Computed values

At the r²SCAN level, Rb5Zr2F13 (C2/m, no. 12) shows a mean Bader basin volume (Rb) of 25.8 Å³, a mean Bader basin volume (Zr) of 9.8 Å³ and a mean Bader basin volume (F) of 16.2 Å³.

At the r2SCAN+rVV10 level, NbIBr3 (Immm, no. 71) shows a mean Bader basin volume (Nb) of 13.6 Å³, a mean Bader basin volume (I) of 40.3 Å³ and a mean Bader basin volume (Br) of 33.6 Å³.

According to r²SCAN, Mg2Pd3Zn6 (P-1, no. 2) has a mean Bader basin volume (Mg) of 5.7 Å³, a mean Bader basin volume (Pd) of 20.7 Å³ and a mean Bader basin volume (Zn) of 14.8 Å³.

According to r²SCAN, Mn6Co5Ge (Cmmm, no. 65) has a mean Bader basin volume (Mn) of 10.9 Å³, a mean Bader basin volume (Co) of 12.8 Å³ and a mean Bader basin volume (Ge) of 16.0 Å³.

At the r²SCAN level, Sm2Mo4O15 (P-1, no. 2) shows a mean Bader basin volume (Sm) of 15.1 Å³, a mean Bader basin volume (Mo) of 10.5 Å³ and a mean Bader basin volume (O) of 16.3 Å³.

According to r²SCAN, La2ZnRhO6 (P21/c) has a mean Bader basin volume (La) of 17.5 Å³, a mean Bader basin volume (Zn) of 8.2 Å³, a mean Bader basin volume (Rh) of 10.6 Å³ and a mean Bader basin volume (O) of 11.8 Å³.

According to r²SCAN, La4MgFe (F-43m, no. 216) has a mean Bader basin volume (La) of 31.8 Å³, a mean Bader basin volume (Mg) of 30.0 Å³ and a mean Bader basin volume (Fe) of 27.2 Å³.

According to r²SCAN, Rb8ZrMo6O24 (C2/m) has a mean Bader basin volume (Rb) of 25.6 Å³, a mean Bader basin volume (Zr) of 10.3 Å³, a mean Bader basin volume (Mo) of 11.2 Å³ and a mean Bader basin volume (O) of 18.0 Å³.

At the r2SCAN+rVV10 level, Y4CTe3 (Cmmm, no. 65) shows a mean Bader basin volume (Y) of 16.4 Å³, a mean Bader basin volume (C) of 24.0 Å³ and a mean Bader basin volume (Te) of 39.4 Å³.

At the r²SCAN level, dipotassium oxalate (Pbam, no. 55) shows a mean Bader basin volume (K) of 18.9 Å³, a mean Bader basin volume (C) of 5.2 Å³ and a mean Bader basin volume (O) of 16.3 Å³.

According to r²SCAN, Ca4Pt (Pm-3m, no. 221) has a mean Bader basin volume (Ca) of 29.1 Å³ and a mean Bader basin volume (Pt) of 64.5 Å³.

According to r2SCAN+rVV10, Tl2TiI4Cl2 (C2/m, no. 12) has a mean Bader basin volume (Tl) of 32.0 Å³, a mean Bader basin volume (Ti) of 9.6 Å³, a mean Bader basin volume (I) of 42.2 Å³ and a mean Bader basin volume (Cl) of 28.4 Å³.

At the r²SCAN level, Zr4Ru3Cu (Pmmm, no. 47) shows a mean Bader basin volume (Zr) of 13.6 Å³, a mean Bader basin volume (Ru) of 22.1 Å³ and a mean Bader basin volume (Cu) of 17.6 Å³.

According to r2SCAN+rVV10, Ag2Ga12Te19 (P1, no. 1) has a mean Bader basin volume (Ag) of 25.2 Å³, a mean Bader basin volume (Ga) of 17.7 Å³ and a mean Bader basin volume (Te) of 41.6 Å³.

According to r²SCAN, Ir5Pt (P4/mmm, no. 123) has a mean Bader basin volume (Ir) of 14.3 Å³ and a mean Bader basin volume (Pt) of 15.1 Å³.

According to r²SCAN, CaYIrAg (P4mm) has a mean Bader basin volume (Ca) of 13.8 Å³, a mean Bader basin volume (Y) of 15.1 Å³, a mean Bader basin volume (Ir) of 29.9 Å³ and a mean Bader basin volume (Ag) of 29.9 Å³.

At the r²SCAN level, rubidium scandium double tungstate (P-3m1, no. 164) shows a mean Bader basin volume (Rb) of 26.0 Å³, a mean Bader basin volume (Sc) of 8.4 Å³, a mean Bader basin volume (W) of 12.2 Å³ and a mean Bader basin volume (O) of 19.1 Å³.

According to r²SCAN, TaMn2Ga5 (I4/mmm, no. 139) has a mean Bader basin volume (Ta) of 16.5 Å³, a mean Bader basin volume (Mn) of 12.2 Å³ and a mean Bader basin volume (Ga) of 15.3 Å³.

At the r2SCAN+U level, NaMnPuCl6 (P-31c) shows a mean Bader basin volume (Na) of 9.9 Å³, a mean Bader basin volume (Mn) of 11.4 Å³, a mean Bader basin volume (Pu) of 20.5 Å³ and a mean Bader basin volume (Cl) of 33.1 Å³.

At the r2SCAN+U level, Rb3Cd2MnF9 (P-3m1, no. 164) shows a mean Bader basin volume (Rb) of 24.8 Å³, a mean Bader basin volume (Cd) of 13.7 Å³, a mean Bader basin volume (Mn) of 9.6 Å³ and a mean Bader basin volume (F) of 15.2 Å³.

According to r²SCAN, RbBeH3 (P2_1/c, no. 14) has a mean Bader basin volume (Rb) of 28.9 Å³, a mean Bader basin volume (Be) of 2.2 Å³ and a mean Bader basin volume (H) of 14.8 Å³.

At the r²SCAN level, IrPd3Pt12 (P4/mmm, no. 123) shows a mean Bader basin volume (Ir) of 14.8 Å³, a mean Bader basin volume (Pd) of 13.5 Å³ and a mean Bader basin volume (Pt) of 15.6 Å³.

According to r2SCAN+rVV10, Ag3SbI2Cl6 (C2/m) has a mean Bader basin volume (Ag) of 21.3 Å³, a mean Bader basin volume (Sb) of 13.1 Å³, a mean Bader basin volume (I) of 41.6 Å³ and a mean Bader basin volume (Cl) of 27.2 Å³.

According to r2SCAN+rVV10, C4H16N2O10 (P-1, no. 2) has a mean Bader basin volume (C) of 6.2 Å³, a mean Bader basin volume (H) of 2.9 Å³, a mean Bader basin volume (O) of 15.3 Å³ and a mean Bader basin volume (N) of 12.3 Å³.

At the r²SCAN level, Ca2Ag9In (R-3m, no. 166) shows a mean Bader basin volume (Ca) of 14.9 Å³, a mean Bader basin volume (Ag) of 21.4 Å³ and a mean Bader basin volume (In) of 27.6 Å³.

According to r2SCAN+rVV10, Nd7S6Cl9 (P2/c, no. 13) has a mean Bader basin volume (Nd) of 18.8 Å³, a mean Bader basin volume (S) of 29.0 Å³ and a mean Bader basin volume (Cl) of 28.3 Å³.

At the r²SCAN level, Sc2WCo5B2 (P4/mbm, no. 127) shows a mean Bader basin volume (Sc) of 9.6 Å³, a mean Bader basin volume (W) of 16.1 Å³, a mean Bader basin volume (Co) of 12.6 Å³ and a mean Bader basin volume (B) of 8.5 Å³.

According to r²SCAN, Zr2TiPt9 (P4/mmm, no. 123) has a mean Bader basin volume (Zr) of 11.4 Å³, a mean Bader basin volume (Ti) of 9.0 Å³ and a mean Bader basin volume (Pt) of 17.6 Å³.

According to r²SCAN, BaAu2GaGe (P4/nmm, no. 129) has a mean Bader basin volume (Ba) of 25.3 Å³, a mean Bader basin volume (Au) of 26.3 Å³, a mean Bader basin volume (Ga) of 16.9 Å³ and a mean Bader basin volume (Ge) of 19.7 Å³.

At the r²SCAN level, TaNb6Bi (Pm-3, no. 200) shows a mean Bader basin volume (Ta) of 19.8 Å³, a mean Bader basin volume (Nb) of 17.7 Å³ and a mean Bader basin volume (Bi) of 24.7 Å³.

According to r²SCAN, LiCuCO3 (Ibca) has a mean Bader basin volume (Li) of 3.2 Å³, a mean Bader basin volume (Cu) of 14.5 Å³, a mean Bader basin volume (C) of 2.9 Å³ and a mean Bader basin volume (O) of 14.4 Å³.

According to r²SCAN, LaAgGa2Al4 (P4/mmm) has a mean Bader basin volume (La) of 23.3 Å³, a mean Bader basin volume (Ag) of 31.1 Å³, a mean Bader basin volume (Ga) of 26.9 Å³ and a mean Bader basin volume (Al) of 12.2 Å³.